{"formula": "SrPbSe2", "sg": "No. 123", "xc": "r2SCAN", "unit-cell edge length a [Å]": 4.404, "unit-cell edge length c [Å]": 6.236}